Crystal, Space group, Method, Result
Y5Pt4, Pnma, DFT (r2SCAN), Y 4d contribution to N(EF) in states per eV per Y atom 0.85; Pt 5d contribution to N(EF) in states per eV per Pt atom 0.13
BaAg8Zn4, I4/mmm, DFT (r2SCAN), Ba 5d contribution to N(EF) in states per eV per Ba atom 0.99; Ag 4d contribution to N(EF) in states per eV per Ag atom 0.047; Zn 3d contribution to N(EF) in states per eV per Zn atom 0.007